DFT results

r2SCAN on HSE06 geometries gives the Ag_Si defect in 4H-silicon carbide (4H polytype, charge -1, spin 1, on the hexagonal site of Si, about C3v symmetry, nucleus: C with 3 Si at 1.80 to 1.81 Å and 1 Ag at 2.13 Å, 3.53 Å from the atom with the most spin) a Voronoi atomic spin population ρ of 0.023 electrons.
DD-PBE0 on HSE06 geometries predicts that Be on B's site next to Si on B's site in h-BN (space group P63/mmc) (at the measured lattice, charge +1, spin 1/2, about C1 symmetry, nucleus: Si with 4 N at 1.63 to 1.99 Å, part of the defect, 4.06 Å from the atom with the most spin) has a Voronoi atomic spin population ρ of 0.000 electrons.
HSE06 gives Hf on Al's site next to a vacancy of Al in θ-Al2O3 (space group C2/m) (charge -1, spin 1/2, on the Al site with 4 O at a mean 1.77 Å and the Al site with 6 O at a mean 1.93 Å, about Cs symmetry, nucleus: Hf with 6 O at 1.98 to 2.17 Å, part of the defect, 6.58 Å from the atom with the most spin) a Voronoi atomic spin population ρ of 0.000 electrons.
r2SCAN on HSE06 geometries gives the V_P–H_i center in zincblende indium phosphide (charge +1, spin 1/2, about Cs symmetry, nucleus: P with 4 In at 2.55 to 2.56 Å, 6.46 Å from the atom with the most spin, mean of 2 alike) (remark: this charge is never the stable one) a Voronoi atomic spin population ρ of 0.017 electrons.
r2SCAN on HSE06 geometries predicts that the O_C–O_C center in diamond (carbon) (charge -1, spin 1/2, about Cs symmetry, nucleus: C with 4 C at 1.49 to 1.55 Å, 1.49 Å from the atom with the most spin) has a Voronoi atomic spin population ρ of -0.009 electrons.
DD-PBE0 on HSE06 geometries gives the Ge_Si–Se_Si center in diamond cubic silicon (charge +1, spin 1/2, about C3v symmetry, nucleus: Si with 4 Si at 2.35 to 2.36 Å, 3.67 Å from the atom with the most spin, mean of 3 alike) (remark: probably depends on the cell's size) a Voronoi atomic spin population ρ of 0.011 electrons.
r2SCAN on HSE06 geometries predicts that the Ge_Zr–Ta_Zr center in m-zirconia (charge 0, spin 1/2, about C1 symmetry, nucleus: Zr with 7 O at 2.05 to 2.28 Å, 3.65 Å from the atom with the most spin) (remark: this charge is never the stable one) has a Voronoi atomic spin population ρ of 0.012 electrons.
PBEsol on HSE06 geometries predicts that Ga on Mg's site next to Ti on Mg's site in MgO (space group Fm-3m) (charge 0, spin 1/2, about C2v symmetry, nucleus: Ti with 6 O at 2.05 to 2.34 Å, part of the defect and with the most spin) (remark: this charge is never the stable one) has a Voronoi atomic spin population ρ of 0.893 electrons.
HSE06 predicts that the C_O–Nb_Hf center in monoclinic hafnium oxide (charge +2, spin 1/2, on the O site with 3 Hf at a mean 2.08 Å, about C1 symmetry, nucleus: Hf with 7 O at 2.02 to 2.24 Å, 3.1 Å from the atom with the most spin) has a Voronoi atomic spin population ρ of 0.010 electrons, a s-projected spin magnetization within the atom's PAW sphere of 0.001 electrons, a site-projected net spin of p character (PAW sphere) of 0.001 electrons and a d-projected spin magnetization within the atom's PAW sphere of 0.008 electrons.
r2SCAN on HSE06 geometries predicts that Mg on Hf's site next to W on Hf's site in HfZrO4 (space group Pc) (polar orthorhombic phase, Hf and Zr in alternate (001) planes, charge -2, spin 1, about C1 symmetry, nucleus: Zr with 7 O at 2.03 to 2.26 Å, 3.4 Å from the atom with the most spin) has a Voronoi atomic spin population ρ of 0.008 electrons.
PBEsol on HSE06 geometries gives N on O's site next to N on O's site in HfSiO4 (space group I41/amd) (charge +1, spin 1/2, about C1 symmetry, nucleus: Hf with 6 O at 2.04 to 2.40 Å and 2 N at 2.14 to 2.25 Å, 2.14 Å from the atom with the most spin) (remark: a lower, rearranged state exists) a Voronoi atomic spin population ρ of 0.013 electrons.
DD-PBE0 on HSE06 geometries predicts that the Hf_Si–Cu_i center in quartz (silica) (space group P3_221, no. 154) (charge 0, spin 1/2, about C1 symmetry, nucleus: Hf with 4 O at 1.93 to 1.98 Å and 1 Cu at 2.61 Å, part of the defect, 2.61 Å from the atom with the most spin) (remark: this charge is never the stable one) has a Voronoi atomic spin population ρ of 0.211 electrons.
PBEsol on HSE06 geometries predicts that O on P's site next to a vacancy of Ga in zinc-blende GaP (space group F-43m) (charge -1, spin 1/2, about C1 symmetry, nucleus: P with 3 Ga at 2.32 to 2.36 Å, 3.44 Å from the atom with the most spin) has a Voronoi atomic spin population ρ of 0.235 electrons.
PBEsol on HSE06 geometries gives the Ge_Si–Hf_Si center in β-silicon nitride (charge -1, spin 1/2, about C1 symmetry, nucleus: Si with 4 N at 1.65 to 1.75 Å, 3.06 Å from the atom with the most spin) (remark: this charge is never the stable one) a Voronoi atomic spin population ρ of 0.015 electrons.
r2SCAN on HSE06 geometries predicts that the Ir_Ga defect in cubic gallium arsenide (charge 0, spin 1, about Cs symmetry, nucleus: Ga with 4 As at 2.45 to 2.49 Å, 3.99 Å from the atom with the most spin, mean of 2 alike) (remark: the ground state is unsure) has a Voronoi atomic spin population ρ of 0.017 electrons.
r2SCAN on HSE06 geometries gives Hf on Y's site next to interstitial H in cubic Y2O3 (space group Ia-3) (charge -1, spin 1/2, on the Y site with 6 O at a mean 2.28 Å, about C1 symmetry, nucleus: Y with 6 O at 2.27 to 2.36 Å, 3.81 Å from the atom with the most spin) a Voronoi atomic spin population ρ of 0.130 electrons.
r2SCAN on HSE06 geometries predicts that the N_O–N_O center in hexagonal lanthanum oxide (charge +2, spin 1, on the O site with 6 La at a mean 2.73 Å and the O site with 4 La at a mean 2.39 Å, about Cs symmetry, nucleus: La with 6 O at 2.31 to 2.75 Å and 1 N at 2.70 Å, 2.7 Å from the atom with the most spin) has a Voronoi atomic spin population ρ of 0.032 electrons.
DD-PBE0 on HSE06 geometries predicts that the In_Ge–V_Ge center in diamond-cubic germanium (at the measured lattice, charge 0, spin 1/2, about C2h symmetry, nucleus: Ge with 4 Ge at 2.45 to 2.48 Å, 4.16 Å from the atom with the most spin, mean of 2 alike) (remark: probably depends on the cell's size; sensitive to the k-mesh) has a Voronoi atomic spin population ρ of 0.015 electrons.
r2SCAN on HSE06 geometries predicts that Ge on Al's site next to O on N's site in wurtzite AlN (space group P63mc) (charge +1, spin 1/2, about Cs symmetry, nucleus: Al with 4 N at 1.87 to 1.90 Å, 3.09 Å from the atom with the most spin, mean of 2 alike) (remark: this charge is never the stable one) has a Voronoi atomic spin population ρ of 0.011 electrons.
PBEsol on HSE06 geometries gives Ru on Ti's site in rutile TiO2 (space group P42/mnm) (charge -1, spin 1/2, about D2h symmetry, nucleus: Ru with 6 O at 2.00 to 2.05 Å, part of the defect and with the most spin) a Voronoi atomic spin population ρ of 0.716 electrons.
PBEsol on HSE06 geometries predicts that F on O's site next to P on Si's site in Si2N2O (space group Cmc21) (charge +1, spin 1/2, about C1 symmetry, nucleus: F with 1 Si at 1.60 Å, part of the defect, 2.86 Å from the atom with the most spin) has a Voronoi atomic spin population ρ of 0.002 electrons.
DD-PBE0 on HSE06 geometries predicts that the Li_Ga–Zr_Ga center in β-gallium oxide (charge +1, spin 1, on the Ga site with 4 O at a mean 1.84 Å and the Ga site with 6 O at a mean 2.00 Å, about C1 symmetry, nucleus: Ga with 4 O at 1.81 to 1.89 Å, 3.54 Å from the atom with the most spin) has a Voronoi atomic spin population ρ of -0.006 electrons.
PBEsol on HSE06 geometries gives the Sc_Ga–Zn_Ga center in wurtzite gallium nitride (space group P6_3mc, no. 186) (charge 0, spin 1/2, about Cs symmetry, nucleus: Sc with 4 N at 2.06 Å, part of the defect, 5.05 Å from the atom with the most spin) a Voronoi atomic spin population ρ of 0.011 electrons.
r2SCAN on HSE06 geometries predicts that the N_O–Sb_Sn center in rutile tin dioxide (space group P4_2/mnm, no. 136) (charge +1, spin 1/2, about Cs symmetry, nucleus: Sn with 5 O at 2.02 to 2.07 Å and 1 N at 2.14 Å, 2.14 Å from the atom with the most spin) has a Voronoi atomic spin population ρ of -0.006 electrons.